Calculated properties

the cleavage of the B–O bond in the borosilicate glass model cluster B(OH)<sub>2</sub>–OSi(OH)<sub>3</sub> by aqueous H<sub>3</sub>PO<sub>4</sub> in the presence of H<sub>3</sub>O⁺ (3 additional explicit water molecules, 1 M preassociated etchant, associative pathway) was studied in ωB97M-V/C-PCM//B3LYP-D4 (remark: this method missed its lab check), where its Gibbs energy change ΔG for forming the prereaction complex from the separated reactants at 25 °C equals 7.4 kJ/mol, its first transition-state free energy referenced to the reactants at infinite separation (boron–oxygen bond formation, 25 °C) equals 45.0 kJ/mol, its free-energy difference at 25 °C (first intermediate, an adduct, minus separated reactants) equals 45.1 kJ/mol, its free energy of intermediate 2 (an adduct) with respect to the isolated reactants at 25 °C equals 61.0 kJ/mol and its G<sub>rel</sub> of the product complex (25 °C, reference: infinitely separated reactants) equals 42.4 kJ/mol.
Within ωB97M-V/SMD//B3LYP-D4, the SiH-NH + HF/H<sub>3</sub>O⁺ reaction (aq, Si–N cleavage, corner site of the Si<sub>4</sub>(NH)<sub>6</sub> cage model of silicon nitride, other corners bearing H) (3 additional explicit water molecules, 1 M preassociated etchant, associative pathway) (remark: this method missed its lab check) is found to have a Gibbs energy change ΔG for forming the prereaction complex from the separated reactants at 25 °C of -20.0 kJ/mol, a ΔG of the adduct intermediate with respect to the separate reactants at 25 °C of -91.0 kJ/mol and a G<sub>rel</sub> of the product complex (25 °C, reference: infinitely separated reactants) of -159.1 kJ/mol.
Within ωB97M-V/SMD//B3LYP-D4, the wet-etch step in which HF and H3O⁺ in water jointly break the Nb-O bond of the Nb2O5 cluster model NbO(OH)2-ONbO(OH)2 (explicit solvation by 3 extra waters, 1 molar etchant in preassociated form, bond from metal to entering group formed first) (remark: this method missed its lab check; includes the metal's uptake of water; the metal may hold too few waters; forms with a further bridge, which can be much lower, were left out) is found to have a Gibbs energy change ΔG for forming the prereaction complex from the separated reactants at 25 °C of -37.3 kJ/mol, a free energy of TS1 (Nb–F formation with H transfer) relative to the isolated reactants at 25 °C of -13.5 kJ/mol, a free energy at 25 °C of the intermediate with the bond unbroken and a new non-aqua ligand on the metal centre, relative to the isolated reactants of -77.4 kJ/mol, a Gibbs energy at 25 °C of the second transition state, where the niobium–oxygen bond breaks, referenced to infinitely separated reactants of -43.9 kJ/mol and a G<sub>rel</sub> of the product complex (25 °C, reference: infinitely separated reactants) of -61.3 kJ/mol.
Within ωB97M-V/C-PCM//B3LYP-D4, neutral Y–O bond hydrolysis in Y(OH)F(H<sub>2</sub>O)–OY(OH)<sub>2</sub>(H<sub>2</sub>O) (Y<sub>2</sub>O<sub>3</sub> cluster model) in water (hydrolyzed in pure water, 3 more waters included explicitly) (remark: this method missed its lab check; includes the metal's uptake of water; the metal may hold too few waters; forms with a further bridge, which can be much lower, were left out) is found to have a Gibbs energy change ΔG for forming the prereaction complex from the separated reactants at 25 °C of -125.9 kJ/mol, a G(TS) − ΣG(isolated reactants) for Y–O bond cleavage at 25 °C of -59.5 kJ/mol and a G<sub>rel</sub> of the product complex (25 °C, reference: infinitely separated reactants) of -58.6 kJ/mol.
Within LC-ωPBE-D3(BJ)/SMD//B3LYP-D4, the aqueous cleavage of the Si-C bond of Si(OH)3-CH2NH2 (a cluster model of a low-k film, as made or after a plasma) by HF (3 additional explicit water molecules, 1 M etchant, associative mechanism) (remark: this method missed its lab check) is found to have a Gibbs energy change ΔG for forming the prereaction complex from the separated reactants at 25 °C of -37.0 kJ/mol, a first transition-state free energy referenced to the reactants at infinite separation (silicon–fluorine bond formation, 25 °C) of -6.5 kJ/mol, a ΔG of the adduct intermediate with respect to the separate reactants at 25 °C of -25.2 kJ/mol, a Gibbs free energy of TS2 (Si–C bond cleavage with H transfer) relative to the separated reactants at 25 °C of 88.7 kJ/mol and a G<sub>rel</sub> of the product complex (25 °C, reference: infinitely separated reactants) of -124.8 kJ/mol.
Within DLPNO-CCSD(T)/CBS//B3LYP-D4 plus ωB97M-V/SMD solvation, H<sub>3</sub>O⁺-assisted Si–O bond cleavage by HF in the low-k organosilicate cluster model Si(CH<sub>3</sub>)<sub>2</sub>(OH)-OH in aqueous solution (microsolvated by 3 additional H2O, c(preassociated etchant) = 1 mol/L, direct path without an adduct) (remark: this method missed its lab check) is found to have a Gibbs energy change ΔG for forming the prereaction complex from the separated reactants at 25 °C of 10.3 kJ/mol, a ΔG‡ relative to separated reactants (Si–F forming, Si–O breaking, 3 H transfers, 25 °C) of 64.8 kJ/mol and a G<sub>rel</sub> of the product complex (25 °C, reference: infinitely separated reactants) of -18.4 kJ/mol.
Si-O bond breaking (Al silicate cluster: Si(OH)<sub>3</sub>-OAl(OH)<sub>2</sub>(H<sub>2</sub>O), etching species: OH⁻, solvent: water) (3 additional explicit water molecules, 1 M etchant, associative mechanism) was studied in r2SCAN-D4/SMD//B3LYP-D4 (remark: this method missed its lab check; includes the metal's uptake of water; the metal may hold too few waters; forms with a further bridge, which can be much lower, were left out), where its Gibbs energy change ΔG for forming the prereaction complex from the separated reactants at 25 °C equals -81.3 kJ/mol, its ΔG(separated reactants → TS1) for Si-O formation with 2 H transfers at 25 °C equals 26.0 kJ/mol, its ΔG of the adduct intermediate with respect to the separate reactants at 25 °C equals -16.9 kJ/mol, its Gibbs energy at 25 °C of the second transition state, where the silicon–oxygen bond breaks, referenced to infinitely separated reactants equals -14.6 kJ/mol and its G<sub>rel</sub> of the product complex (25 °C, reference: infinitely separated reactants) equals -59.5 kJ/mol.
Within ωB97M-V/SMD//B3LYP-D4, the aqueous cleavage of the Ge-N bond of Ge(OH)3-NHGeH3 (a cluster model of germanium oxynitride) by OH⁻ (3 additional explicit water molecules, 1 M etchant, associative mechanism) (remark: this method missed its lab check) is found to have a Gibbs energy change ΔG for forming the prereaction complex from the separated reactants at 25 °C of 3.9 kJ/mol, a free energy of TS1 (Ge–O formation with H transfer) relative to the isolated reactants at 25 °C of 31.9 kJ/mol, a free-energy difference at 25 °C (first intermediate, an adduct, minus separated reactants) of -5.2 kJ/mol, a Gibbs energy ΔG of transition state 2 (transfer of hydrogen) relative to the infinitely separated reactants at 25 °C of 23.1 kJ/mol, a free energy of intermediate 2 (an adduct) with respect to the isolated reactants at 25 °C of 7.1 kJ/mol and a TS3 free energy referenced to the free reactants (H transfer, 25 °C) of 12.3 kJ/mol.
the Si-O bond-breaking reaction of water with the borosilicate glass model Si(OH)<sub>3</sub>-OB(OH)<sub>2</sub> in aqueous solution (aided by H<sub>3</sub>PO<sub>4</sub>) (3 additional explicit water molecules, 1 M etchant, associative mechanism) was studied in ωB97M-V/SMD//B3LYP-D4 (remark: this method missed its lab check), where its Gibbs energy change ΔG for forming the prereaction complex from the separated reactants at 25 °C equals 19.0 kJ/mol, its first transition-state free energy referenced to the reactants at infinite separation (silicon–oxygen bond formation, 25 °C) equals 64.8 kJ/mol, its free-energy difference at 25 °C (first intermediate, an adduct, minus separated reactants) equals 55.2 kJ/mol, its Gibbs free energy of TS2 (2 H transfers) relative to the separated reactants at 25 °C equals 71.7 kJ/mol, its free energy of intermediate 2 (an adduct) with respect to the isolated reactants at 25 °C equals 69.5 kJ/mol and its G<sub>rel</sub> of the 3rd TS (Si–O bond scission with H transfer, T = 25 °C, zero at isolated reactants) equals 69.7 kJ/mol.
the aqueous cleavage of the In-O bond of In(OH)F(H2O)-OIn(OH)2(H2O) (a cluster model of In2O3) by HCl (3 further explicit waters, etchant at 1 mol/L, its parts already together, a path on which the metal first binds the new group) was studied in ωB97M-V/SMD//B3LYP-D4 (remark: this method missed its lab check; includes the metal's uptake of water; the metal may hold too few waters; forms with a further bridge, which can be much lower, were left out), where its Gibbs energy change ΔG for forming the prereaction complex from the separated reactants at 25 °C equals -98.2 kJ/mol, its first transition-state free energy referenced to the reactants at infinite separation (indium–chlorine bond formation, 25 °C) equals -53.2 kJ/mol, its free energy at 25 °C of the intermediate with the bond unbroken and a new non-aqua ligand on the metal centre, relative to the isolated reactants equals -116.6 kJ/mol, its Gibbs energy at 25 °C of the second transition state, where the indium–oxygen bond breaks, referenced to infinitely separated reactants equals -72.2 kJ/mol and its G<sub>rel</sub> of the product complex (25 °C, reference: infinitely separated reactants) equals -74.9 kJ/mol.
the Si-F cleavage reaction between the OH⁻ anion and halogen-etched silicon in aqueous media (cluster model: Si(SiH<sub>3</sub>)<sub>3</sub>-F) (6 additional explicit water molecules, 1 M etchant, associative mechanism) was studied in LC-ωPBE-D3(BJ)/SMD//B3LYP-D4 (remark: this method missed its lab check), where its Gibbs energy change ΔG for forming the prereaction complex from the separated reactants at 25 °C equals 23.0 kJ/mol, its ΔG of the adduct intermediate with respect to the separate reactants at 25 °C equals -11.5 kJ/mol, its Gibbs energy at 25 °C of the second transition state, where the silicon–fluorine bond breaks, referenced to infinitely separated reactants equals -10.5 kJ/mol and its G<sub>rel</sub> of the product complex (25 °C, reference: infinitely separated reactants) equals -34.1 kJ/mol.
Within DLPNO-CCSD(T)/CBS//B3LYP-D4 plus ωB97M-V/SMD solvation, the aqueous oxidation of the Si-Si bond of SiH2(OH)-SiH2CH3 (a cluster model of carbon-doped silicon) by H2O2 (explicit solvation by 3 extra waters, 1 molar etchant, oxidation in more than one elementary step) (remark: this method missed its lab check) is found to have a Gibbs energy change ΔG for forming the prereaction complex from the separated reactants at 25 °C of 28.4 kJ/mol, a ΔG(separated reactants → TS1) for Si-O formation with 2 H transfers at 25 °C of 98.0 kJ/mol, a ΔG of the adduct intermediate with respect to the separate reactants at 25 °C of 95.6 kJ/mol, a relative Gibbs energy of TS2 at 25 °C (forming Si-O, breaking Si-Si and O-O, transferring H, separated reactants = 0) of 114.8 kJ/mol and a G<sub>rel</sub> of the product complex (25 °C, reference: infinitely separated reactants) of -533.5 kJ/mol.
the aqueous-phase oxidation of GeH<sub>2</sub>(SiH<sub>3</sub>)-SiH<sub>3</sub> (a cluster representing SiGe) at the Ge-Si bond by the HO<sub>2</sub>⁻ ion (explicit solvation by 6 extra waters, 1 molar etchant, oxidation in more than one elementary step) was studied in ωB97M-V/SMD//B3LYP-D4 (remark: this method missed its lab check), where its Gibbs energy change ΔG for forming the prereaction complex from the separated reactants at 25 °C equals 17.8 kJ/mol, its first transition-state free energy referenced to the reactants at infinite separation (silicon–oxygen bond formation, 25 °C) equals 34.1 kJ/mol, its intermediate Gibbs free energy w.r.t. reactants at infinite separation (unbroken bond, 25 °C) equals 16.6 kJ/mol, its Gibbs energy of the second transition state relative to the separated reactants (Ge-O forms, Ge-Si breaks, O-O breaks and H transfer, 25 °C) equals 52.3 kJ/mol and its G<sub>rel</sub> of the product complex (25 °C, reference: infinitely separated reactants) equals -414.8 kJ/mol.
Within ωB97M-V/SMD//B3LYP-D4, the aqueous cleavage of the In-As bond of In(OH)2(H2O)-AsH2 (a cluster model of InAs) by water (3 further explicit waters, in pure water, hydrolysis) (remark: this method missed its lab check; includes the metal's uptake of water; the metal may hold too few waters) is found to have a Gibbs energy change ΔG for forming the prereaction complex from the separated reactants at 25 °C of -1.1 kJ/mol, a ΔG‡ of the first step (H transfer) measured from the separated reactants at 25 °C of 97.8 kJ/mol, a free-energy change at 25 °C from the separated reactants to the intermediate with the bond unbroken and no new group besides water on the metal of 41.4 kJ/mol, a Gibbs energy at 25 °C of the second transition state, where the indium–arsenic bond breaks, referenced to infinitely separated reactants of 54.0 kJ/mol and a G<sub>rel</sub> of the product complex (25 °C, reference: infinitely separated reactants) of 46.9 kJ/mol.
the aqueous cleavage of the Ge-Si bond of Ge(OH)3-SiH3 (a cluster model of SiGe) by HF2⁻ (3 further explicit waters, etchant at 1 mol/L, associative path) was studied in ωB97M-V/SMD//B3LYP-D4 (remark: this method missed its lab check), where its Gibbs energy change ΔG for forming the prereaction complex from the separated reactants at 25 °C equals 11.1 kJ/mol, its first transition-state free energy referenced to the reactants at infinite separation (germanium–fluorine bond formation, 25 °C) equals 41.8 kJ/mol, its free-energy difference at 25 °C (first intermediate, an adduct, minus separated reactants) equals 19.3 kJ/mol, its Gibbs energy at 25 °C of the second transition state, where the germanium–silicon bond breaks, referenced to infinitely separated reactants equals 148.6 kJ/mol, its ΔG of the second intermediate vs. separated reactants (bond broken, new group bound to the center, 25 °C) equals 140.8 kJ/mol and its ΔG(TS3, 2 H transfers) vs. separated reactants at 25 °C equals 161.7 kJ/mol.
the aqueous cleavage of the Si-C bond of SiF3-CH(SiH3)2 (a cluster model of SiC or SiCO) by acid hydrolysis with H3O⁺ (3 further explicit waters, etchant at 1 mol/L, associative path) was studied in LC-ωPBE-D3(BJ)/SMD//B3LYP-D4 (remark: this method missed its lab check; probably too high, as the hydronium must stay beside the bond), where its Gibbs energy change ΔG for forming the prereaction complex from the separated reactants at 25 °C equals 35.2 kJ/mol, its ΔG(separated reactants → TS1) for Si-O formation with 2 H transfers at 25 °C equals 81.2 kJ/mol, its ΔG of the adduct intermediate with respect to the separate reactants at 25 °C equals 72.2 kJ/mol, its Gibbs energy of the second transition state relative to the separated reactants (Si-O forms, Si-C breaks and H transfer, 25 °C) equals 186.1 kJ/mol and its G<sub>rel</sub> of the product complex (25 °C, reference: infinitely separated reactants) equals -16.1 kJ/mol.
Within PBE0-D3(BJ)/SMD//B3LYP-D4, the aqueous cleavage of the Si-O bond of SiF2-O in the ring SiF2O(SiH2O)2 (a cluster model of strained SiO2) by acid hydrolysis with H3O⁺ (3 further explicit waters, etchant at 1 mol/L, associative path) (remark: this method missed its lab check; probably too high, as the hydronium must stay beside the bond) is found to have a Gibbs energy change ΔG for forming the prereaction complex from the separated reactants at 25 °C of 34.3 kJ/mol, a free-energy difference at 25 °C (first intermediate, an adduct, minus separated reactants) of 70.3 kJ/mol, a Gibbs free energy of TS2 (2 H transfers) relative to the separated reactants at 25 °C of 76.4 kJ/mol, a free energy of intermediate 2 (an adduct) with respect to the isolated reactants at 25 °C of 65.0 kJ/mol and a G<sub>rel</sub> of the product complex (25 °C, reference: infinitely separated reactants) of 26.0 kJ/mol.
Within r2SCAN-D4/SMD//B3LYP-D4, the aqueous cleavage of the Si-O bond of Si(OSi(OH)3)(OH)2-OSi(OH)3 (a cluster model of SiO2) by water (microsolvated by 3 additional waters, in pure water, associative channel) (remark: this method missed its lab check) is found to have a Gibbs energy change ΔG for forming the prereaction complex from the separated reactants at 25 °C of -13.1 kJ/mol, a free-energy difference at 25 °C (first intermediate, an adduct, minus separated reactants) of 65.4 kJ/mol, a free energy of intermediate 2 (an adduct) with respect to the isolated reactants at 25 °C of 64.4 kJ/mol and a G<sub>rel</sub> of the product complex (25 °C, reference: infinitely separated reactants) of 4.5 kJ/mol.
the aqueous cleavage of the Ti-N bond of Ti(OH)3-NHTi(OH)3 (a cluster model of the oxidised surface of a nitride of Ti) by OH⁻ (3 further explicit waters, etchant at 1 mol/L, hydrolysis) was studied in r2SCAN-D4/SMD//B3LYP-D4 (remark: this method missed its lab check; includes the metal's uptake of water; the metal may hold too few waters; forms with a further bridge, which can be much lower, were left out), where its Gibbs energy change ΔG for forming the prereaction complex from the separated reactants at 25 °C equals -64.1 kJ/mol, its Gibbs energy of the transition state relative to the separated reactants (Ti-N breaks and H transfer, 25 °C) equals -58.4 kJ/mol and its G<sub>rel</sub> of the product complex (25 °C, reference: infinitely separated reactants) equals -112.7 kJ/mol.
the aqueous-phase Si-H cleavage reaction between HF and the SiH<sub>2</sub>(SiH<sub>3</sub>)-H cluster representing silicon (direct reaction in 1 M etchant without forming an adduct, 3 extra explicit solvent waters) was studied in ωB97M-V/C-PCM//B3LYP-D4 (remark: this method missed its lab check), where its Gibbs energy change ΔG for forming the prereaction complex from the separated reactants at 25 °C equals 33.9 kJ/mol, its Gibbs free energy of activation for Si–F bond formation, Si–H bond cleavage and 4 H transfers at 25 °C relative to the separated reactants equals 96.3 kJ/mol and its G<sub>rel</sub> of the product complex (25 °C, reference: infinitely separated reactants) equals -41.0 kJ/mol.
Within PBE0-D3(BJ)/SMD//B3LYP-D4, Si–O bond cleavage in Si(OH)<sub>2</sub>F-OSiH<sub>3</sub> (a cluster model of SiO<sub>2</sub>) by OH⁻ in aqueous solution (no further explicit waters, etchant at 1 mol/L, associative path) (remark: this method missed its lab check; with so few waters the separated reactants lie too high, so the etchant seems too reactive) is found to have a Gibbs energy change ΔG for forming the prereaction complex from the separated reactants at 25 °C of -70.2 kJ/mol, a free energy of TS1 (Si–O formation with H transfer) relative to the isolated reactants at 25 °C of -11.7 kJ/mol, a ΔG of the adduct intermediate with respect to the separate reactants at 25 °C of -78.2 kJ/mol, a Gibbs energy at 25 °C of the second transition state, where the silicon–oxygen bond breaks, referenced to infinitely separated reactants of -39.3 kJ/mol and a G<sub>rel</sub> of the product complex (25 °C, reference: infinitely separated reactants) of -65.5 kJ/mol.
H<sub>3</sub>O⁺-assisted Si–C bond cleavage by HF in the low-k organosilicate cluster model Si(OSiH<sub>3</sub>)<sub>3</sub>-CH<sub>3</sub> in aqueous solution (3 additional explicit water molecules, 1 M preassociated etchant, associative pathway) was studied in r2SCAN-D4/SMD//B3LYP-D4 (remark: this method missed its lab check), where its Gibbs energy change ΔG for forming the prereaction complex from the separated reactants at 25 °C equals 33.5 kJ/mol, its free energy of TS1 (Si–F formation with H transfer) relative to the isolated reactants at 25 °C equals 93.2 kJ/mol, its ΔG of the adduct intermediate with respect to the separate reactants at 25 °C equals 79.2 kJ/mol, its Gibbs free energy of TS2 (Si–C bond cleavage with H transfer) relative to the separated reactants at 25 °C equals 164.0 kJ/mol and its G<sub>rel</sub> of the product complex (25 °C, reference: infinitely separated reactants) equals -71.5 kJ/mol.
Within ωB97M-V/SMD//B3LYP-D4, the aqueous cleavage of the Si-O bond of Si(CH3)3-OSi(OH)3 (a cluster model of a silylated oxide or low-k film) by water (helped by NH4⁺) (3 further explicit waters, etchant at 1 mol/L, direct path with no adduct) (remark: this method missed its lab check) is found to have a Gibbs energy change ΔG for forming the prereaction complex from the separated reactants at 25 °C of 19.7 kJ/mol, a Gibbs energy at 25 °C of the activated complex (forming Si···O, breaking Si···O, transfer of 2 H) minus that of the isolated reactants of 127.7 kJ/mol and a G<sub>rel</sub> of the product complex (25 °C, reference: infinitely separated reactants) of 36.8 kJ/mol.
the aqueous-phase scission of the Si-O linkage by F⁻ in the Si(CH<sub>3</sub>)<sub>2</sub>(OH)-OSi(OH)<sub>3</sub> cluster representing a low-κ organosilicate dielectric (direct reaction in 1 M etchant without forming an adduct, 3 extra explicit solvent waters) was studied in ωB97M-V/C-PCM//B3LYP-D4 (remark: this method missed its lab check), where its Gibbs energy change ΔG for forming the prereaction complex from the separated reactants at 25 °C equals -4.5 kJ/mol, its activation free energy with respect to the isolated reactants at 25 °C (Si–F formation with Si–O scission) equals 100.7 kJ/mol and its G<sub>rel</sub> of the product complex (25 °C, reference: infinitely separated reactants) equals 24.9 kJ/mol.
the aqueous cleavage of the Si-B bond of Si(OH)3-BH3⁻ (a cluster model of boron-doped silicon) by HF2⁻ (direct reaction in 1 M etchant without forming an adduct, 3 extra explicit solvent waters) was studied in LC-ωPBE-D3(BJ)/SMD//B3LYP-D4 (remark: this method missed its lab check; continuum solvation is poor at so high a charge), where its Gibbs energy change ΔG for forming the prereaction complex from the separated reactants at 25 °C equals 27.2 kJ/mol, its ΔG‡ of the first step (H transfer) measured from the separated reactants at 25 °C equals 104.0 kJ/mol, its intermediate Gibbs free energy w.r.t. reactants at infinite separation (unbroken bond, 25 °C) equals 42.7 kJ/mol, its Gibbs energy of the second transition state relative to the separated reactants (Si-F forms and Si-B breaks, 25 °C) equals 84.7 kJ/mol and its G<sub>rel</sub> of the product complex (25 °C, reference: infinitely separated reactants) equals -84.0 kJ/mol.
Within DLPNO-CCSD(T)/CBS//B3LYP-D4 plus ωB97M-V/SMD solvation, the aqueous cleavage of the P-O bond of PH(O)(OCH2CH3)-OCH2CH3 by OH⁻ (3 further explicit waters, etchant at 1 mol/L, associative path) (remark: this method missed its lab check) is found to have a Gibbs energy change ΔG for forming the prereaction complex from the separated reactants at 25 °C of 30.7 kJ/mol, a first transition-state free energy referenced to the reactants at infinite separation (phosphorus–oxygen bond formation, 25 °C) of 71.2 kJ/mol, a ΔG of the adduct intermediate with respect to the separate reactants at 25 °C of 48.2 kJ/mol, a ΔG(separated reactants → TS2) for P–O bond cleavage with 2 transfers of H at 25 °C of 58.5 kJ/mol and a G<sub>rel</sub> of the product complex (25 °C, reference: infinitely separated reactants) of -68.1 kJ/mol.
Within LC-ωPBE-D3(BJ)/SMD//B3LYP-D4, neutral Ge–Si bond hydrolysis in Ge(SiH<sub>3</sub>)(OH)<sub>2</sub>–SiH<sub>3</sub> (SiGe cluster model) in water (microsolvated by 3 additional waters, in pure water, associative channel) (remark: this method missed its lab check) is found to have a Gibbs energy change ΔG for forming the prereaction complex from the separated reactants at 25 °C of 8.9 kJ/mol, a free-energy difference at 25 °C (first intermediate, an adduct, minus separated reactants) of 105.3 kJ/mol, a Gibbs energy at 25 °C of the second transition state, where the germanium–silicon bond breaks, referenced to infinitely separated reactants of 170.8 kJ/mol, a ΔG of the second intermediate vs. separated reactants (bond broken, new group bound to the center, 25 °C) of 162.3 kJ/mol and a G<sub>rel</sub> of the product complex (25 °C, reference: infinitely separated reactants) of -6.3 kJ/mol.
Within r2SCAN-D4/SMD//B3LYP-D4, Si-Si bond oxidation by H<sub>2</sub>O<sub>2</sub> in water (silicon cluster model Si(SiH<sub>3</sub>)<sub>2</sub>(OH)-SiH<sub>3</sub>) (explicit solvation by 6 extra waters, 1 molar etchant, oxidation in more than one elementary step) (remark: this method missed its lab check) is found to have a Gibbs energy change ΔG for forming the prereaction complex from the separated reactants at 25 °C of 15.0 kJ/mol, a ΔG(separated reactants → TS1) for Si-O formation with 2 H transfers at 25 °C of 66.8 kJ/mol, a ΔG of the adduct intermediate with respect to the separate reactants at 25 °C of 68.4 kJ/mol, a free energy of the second transition state (formation of the Si-O bond, cleavage of the Si-Si and O-O bonds and 2 hydrogen transfers) with respect to the isolated reactants at 25 °C of 47.5 kJ/mol and a G<sub>rel</sub> of the product complex (25 °C, reference: infinitely separated reactants) of -488.4 kJ/mol.
Within PBE0-D3(BJ)/SMD//B3LYP-D4, the aqueous cleavage of the Si-O bond of Si(OPO(OH)2)(OSiH3)2-OSiH3 (a cluster model of SiO2) by OH⁻ (3 additional explicit water molecules, 1 M etchant, associative mechanism) (remark: this method missed its lab check) is found to have a Gibbs energy change ΔG for forming the prereaction complex from the separated reactants at 25 °C of -80.9 kJ/mol, a free energy of TS1 (Si–O formation with H transfer) relative to the isolated reactants at 25 °C of -47.0 kJ/mol, a ΔG of the adduct intermediate with respect to the separate reactants at 25 °C of -55.4 kJ/mol, a Gibbs free energy of TS2 (Si–O bond cleavage with H transfer) relative to the separated reactants at 25 °C of -37.2 kJ/mol and a G<sub>rel</sub> of the product complex (25 °C, reference: infinitely separated reactants) of -83.6 kJ/mol.
Within LC-ωPBE-D3(BJ)/SMD//B3LYP-D4, the aqueous cleavage of the Si-N bond of Si(NH2)3-NH2 (a cluster model of silicon nitride) by NH2O⁻ (3 further explicit waters, etchant at 1 mol/L, associative path) (remark: this method missed its lab check) is found to have a Gibbs energy change ΔG for forming the prereaction complex from the separated reactants at 25 °C of 22.1 kJ/mol, a first transition-state free energy referenced to the reactants at infinite separation (silicon–oxygen bond formation, 25 °C) of 58.3 kJ/mol, a free-energy difference at 25 °C (first intermediate, an adduct, minus separated reactants) of 44.0 kJ/mol, a Gibbs energy ΔG of transition state 2 (transfer of hydrogen) relative to the infinitely separated reactants at 25 °C of 39.8 kJ/mol, a free energy of intermediate 2 (an adduct) with respect to the isolated reactants at 25 °C of 19.8 kJ/mol and a ΔG(separated reactants → Si-N cleavage TS3) at 25 °C of 36.7 kJ/mol.
the aqueous oxidation of the Si-Si bond of Si(SiH3)2(OH)-SiH3 (a cluster model of silicon) by HO2⁻ (3 further explicit waters, etchant at 1 mol/L, multistep oxidation) was studied in PBE0-D3(BJ)/SMD//B3LYP-D4 (remark: this method missed its lab check), where its Gibbs energy change ΔG for forming the prereaction complex from the separated reactants at 25 °C equals -18.8 kJ/mol, its first transition-state free energy referenced to the reactants at infinite separation (silicon–oxygen bond formation, 25 °C) equals 23.0 kJ/mol, its ΔG of the adduct intermediate with respect to the separate reactants at 25 °C equals 7.2 kJ/mol, its relative Gibbs energy of TS2 at 25 °C (forming Si-O, breaking Si-Si and O-O, transferring H, separated reactants = 0) equals 8.9 kJ/mol and its G<sub>rel</sub> of the product complex (25 °C, reference: infinitely separated reactants) equals -507.5 kJ/mol.
the cleavage of the B–O bond in the borosilicate glass model cluster BF<sub>2</sub>–OSi(OH)<sub>3</sub> by aqueous HF in the presence of H<sub>3</sub>O⁺ (3 additional explicit water molecules, 1 M preassociated etchant, associative pathway) was studied in PBE0-D3(BJ)/SMD//B3LYP-D4 (remark: this method missed its lab check), where its Gibbs energy change ΔG for forming the prereaction complex from the separated reactants at 25 °C equals 18.5 kJ/mol, its free energy of TS1 (B–F formation with H transfer) relative to the isolated reactants at 25 °C equals 26.2 kJ/mol, its free-energy difference at 25 °C (first intermediate, an adduct, minus separated reactants) equals -24.2 kJ/mol, its Gibbs energy ΔG of transition state 2 (transfer of hydrogen) relative to the infinitely separated reactants at 25 °C equals -17.9 kJ/mol, its free energy of intermediate 2 (an adduct) with respect to the isolated reactants at 25 °C equals -18.5 kJ/mol and its G<sub>rel</sub> of the product complex (25 °C, reference: infinitely separated reactants) equals -23.1 kJ/mol.